hexagonal Hf4InBi2N2 (P63/mmc, hexagonal); r2SCAN meta-GGA; volume per atom: 19.5 Å3/atom